Compound & Space group & Case & Theory & Remark & Result \\
\hline
diamond cubic Si & Fd-3m & B migration by the interstitial mechanism, path: the lowest for long-range travel, charge -1 & r²SCAN & this method missed its lab check & lowest principal component of the activation elastic dipole tensor, transition state minus the orientation average of the ground state (positive if the crystal expands) -5.8 eV; middle eigenvalue of ΔP = P_saddle − ⟨P_ground state⟩, with ⟨ ⟩ the average over orientations (positive for lattice expansion) 5.3 eV; largest principal value of the saddle-point elastic dipole tensor relative to the orientationally averaged ground-state dipole tensor (positive for lattice expansion) 10.5 eV \\
alpha-aluminum oxide & R-3c, #167 & antimony-for-aluminum substitution, charge -3, spin 1/2, about C1 symmetry, nucleus: O with 3 Al at 1.78 to 1.86 Å and 1 Sb at 2.34 Å, 2.34 Å from the atom with the most spin & r²SCAN on HSE06 geometries & this charge is never the stable one; in a test radical the isotropic part was over 25% off the all-electron value & ¹⁷O hyperfine coupling (Axx + Ayy + Azz)/3 -118 MHz; ¹⁷O anisotropic hfi parameter (A∥ − a)/2 -16.0 MHz \\